DFT results

When Mo₅Ti₃ (space group P4mm) is calculated with HSE06 (remark: doubtful: it includes the strain energy of another functional's geometry), the ΔH_f is -0.04 eV/atom. We ran PBEsol on HP3-silicon disulfide and found that its ΔH_f is -0.67 eV/atom. Measurements on SiS2 (Ibam) find a formation enthalpy of -250.6 kJ/mol (298 K). We ran r²SCAN+rVV10 on Y2AgGe (space group Amm2) and found that its ΔH_f is -0.69 eV/atom. We ran r2SCAN on Rh₃Nb₂V (space group P4/mmm) and found that its ΔH_f is -0.44 eV/atom. When TiZrC (space group C2/m) is calculated with r²SCAN+SOC, the ΔH_f is -0.75 eV/atom. We ran BLYP on Ca2ZnAuN (space group P4/mmm) and found that its ΔH_f is -0.79 eV/atom. When HfY₂N₃ (space group P-3m1) is calculated with PET-OMat-S (machine-learned potential), the ΔH_f is -1.84 eV/atom. We ran PBEsol on PdCeSb (space group P6₃/mmc) and found that its ΔH_f is -0.93 eV/atom. We ran PET-MAD-S 1.6 (machine-learned potential) on Na₂AsF₅ (space group I4mm) and found that its ΔH_f is -2.53 eV/atom. We ran r2SCAN on ZrCu₂S₃ (space group C2/m) and found that its ΔH_f is -1.05 eV/atom. When MnCoAl (space group P4/nmm) is calculated with rMS-RPBEl, the ΔH_f is -0.23 eV/atom. We ran LDA on Cs2YScS4 (space group P-3m1) (remark: doubtful: it includes the strain energy of another functional's geometry) and found that its ΔH_f is -1.93 eV/atom. When Co₆WTa (space group P4/mmm) is calculated with PBEsol, the ΔH_f is -0.20 eV/atom. We ran MS-PBEl on Rb2AsOF5 (space group I4mm) and found that its ΔH_f is -2.27 eV/atom. When Sn₃Cu₂Sc₃ (space group P-62m) is calculated with HSE06 (remark: doubtful: it includes the strain energy of another functional's geometry), the ΔH_f is -0.50 eV/atom. We ran rVV10 on ZnCuCl₃ (space group Cmc2₁) and found that its ΔH_f is -0.96 eV/atom.